DFT results

Calculations on Ti2O3 in C2/m with PBEsol yield a crystallographic density D_x of 4.64 g cm⁻³ and a total DOS at the Fermi energy of 0.52 per eV per atom. Measurements on Ti2O3 (corundum, R-3c) find a density of 4.574 g/cm³ (298 K, X-ray diffraction).
Calculations on RhKO₃ in Pm3̄m with r2SCAN yield a crystallographic density D_x of 5.25 g cm⁻³, a ΔE vs. competing phases of 176 meV atom⁻¹, an energy of cohesion of 3.93 eV/atom and a total DOS at the Fermi energy of 0.28 per eV per atom.
With r2SCAN+rVV10, we obtain for C₂₀Sb₃O₂F₅ in P1 a crystallographic density D_x of 3.41 g cm⁻³, a ΔE vs. competing phases of 24 meV atom⁻¹, an energy of cohesion of 6.46 eV/atom and a total DOS at the Fermi energy of 0.00 per eV per atom.
Calculations on KPF6 in Fm-3m with PBE yield a crystallographic density D_x of 1.89 g cm⁻³ and an energy of cohesion of 4.19 eV/atom. As measured, KPF6 (phase not stated) has a density of 2.591 g/cm³.